r2SCAN+SOC gives a neutral Mo-on-Rh antisite (Mo_Rh) in Mo2IrRh [Pmm2] (relative to the pure elements, supercell of 32 atoms) a defect formation enthalpy ΔH_f of 1.53 eV. MACE-MPA-0 (machine-learned potential) gives Sr2PdCuAs2 [P-6m2] a G_VRH of 32.26 GPa, an E_Hill of 81.99 GPa, a second-order elastic constant C11 of 125.5 GPa, a second-order elastic constant C12 of 55.18 GPa, a second-order elastic constant C13 of 31.32 GPa and a second-order elastic constant C33 of 75.76 GPa. OFR2 gives a neutral Rh-on-Ir antisite (Rh_Ir) in Ti2IrRh9 [P4/mmm] (relative to the pure elements, supercell of 48 atoms) (remark: doubtful: it includes the strain energy of another functional's geometry) a defect formation enthalpy ΔH_f of 0.06 eV. OFR2 gives a neutral Be vacancy (V_Be) in BeCu2Cl4 [I-42m] (relative to the pure elements, supercell of 35 atoms) (remark: doubtful: it includes the strain energy of another functional's geometry) a defect formation enthalpy ΔH_f of 2.69 eV. DFT (PBEsol) gives Co3Zn [P4/mmm] a second-order elastic constant C12 of 103.0 GPa, a second-order elastic constant C13 of 168.7 GPa, a second-order elastic constant C33 of 239.3 GPa, a second-order elastic constant C44 of 135.7 GPa, a largest on-site spin moment of 1.653 μB and a Voigt-Reuss-Hill Poisson ratio ν_VRH of 0.308. MACE-MPA-0 (machine-learned potential) gives the (0001) surface of Fe2Co2Ge [R-3m] (4.1 Å film) a surface energy σ of 2.38 J m-2. r2SCAN meta-GGA gives the (001) surface of NbCo [Pnma] (10.0 Å slab) a calculated band gap of 0.00 eV. r2SCAN meta-GGA gives a neutral Sn vacancy (site 2 of 3) in AuCu5Sn3Bi3 [P3m1] (36-atom cell, from the pure elements) a defect formation enthalpy ΔH_f of 1.23 eV. DFT (PBEsol) gives a neutral Mg-on-Rh antisite (Mg_Rh) in MgRh2PdB [P4/mmm] (30 atoms per supercell) a density of states within about 0.4 eV of the Fermi energy of 0.593 states/eV per atom. HSE06 hybrid DFT gives the (001) surface of Y2Pt [Pnma] (8.7 Å film) a calculated band gap of 0.00 eV. DFT (PBEsol) predicts that the (100) surface of GaAl4PSb4 [Imm2] (8.5 Å slab) has a calculated smallest valence-to-conduction band gap at the same k-point of 0.824 eV. HSE06 hybrid DFT predicts that the (100) surface of Fe3PdNi6 [P21/m] (12.6 Å film) has a calculated band gap of 0.00 eV.